| Crystal | Space group | Case | Theory | Result | experiment |
|---|---|---|---|---|---|
| Mg5Ta3N8 | R-3m | - | r2SCAN meta-GGA | magnetic moment 0.00 Bohr magnetons per atom | - |
| YO | R-3m | - | r2SCAN meta-GGA | mass density 4.82 g/cc; decomposition energy (negative if stable) 88 meV per atom; cohesive energy (E_coh) 6.62 eV per atom; N(EF) 0.18 per eV per atom | - |
| Ta4BeSi3As4 | Pm | (10-1) face | r2SCAN meta-GGA | surface energy γ 1.49 J m-2 | - |
| PaCo3B2 | P6/mmm | - | r2SCAN meta-GGA | volume per atom 10.8 A^3/atom | - |
| Sr19In13 | P4/m | - | r2SCAN meta-GGA | bulk modulus B 23 GPa | - |
| KRh6As4 | P-6m2 | - | DFT-LDA | ΔHf -0.50 eV per atom | - |
| rhombohedral calcium monouranate | - | - | r2SCAN meta-GGA | mass density 7.44 g/cc; decomposition energy (negative if stable) -122 meV per atom; cohesive energy (E_coh) 6.63 eV per atom | density 7.45 g/cm³ |
| TlSr2RuO6 | P21/c | - | r2SCAN meta-GGA | largest atom-resolved magnetic moment 1.59 Bohr magnetons; magnetisation μ0M 0.00 T; lowest energy among non-FM spin configurations, referenced to FM -6 meV per magnetic atom | - |